RbCrV3O8 (Cm); r²SCAN+U; modulus of rigidity (G) 67 GPa; E-modulus 176 GPa
RbZn2Sb2 (No. 62); r2SCAN; modulus of rigidity (G) 17 GPa; E-modulus 44 GPa
gadolinium tungstate (No. 60); r2SCAN; modulus of rigidity (G) 15 GPa; E-modulus 40 GPa
ZrNb8 (No. 139); r2SCAN; modulus of rigidity (G) 21 GPa; E-modulus 61 GPa
Be3Al2Si6O18 beryl; r2SCAN; modulus of rigidity (G) 79 GPa; E-modulus 208 GPa; vs experiment: shear modulus = 78.8 GPa (beryl, single crystal, 298 K)
Ru2B (No. 194); r2SCAN; modulus of rigidity (G) 160 GPa; E-modulus 412 GPa
RbLaSiO4 (No. 19); r2SCAN; modulus of rigidity (G) 48 GPa; E-modulus 122 GPa
AcCoC2 (No. 76); r²SCAN+rVV10; modulus of rigidity (G) 72 GPa; E-modulus 184 GPa
MnBe2 (No. 194); r2SCAN; modulus of rigidity (G) 154 GPa; E-modulus 309 GPa
In2Al2Bi3As (No. 35); r2SCAN; modulus of rigidity (G) 23 GPa; E-modulus 59 GPa
Ba3Si4P6 (No. 11); r²SCAN+rVV10; modulus of rigidity (G) 36 GPa; E-modulus 89 GPa
Zr5Sn3B (No. 193); r2SCAN; modulus of rigidity (G) 82 GPa; E-modulus 199 GPa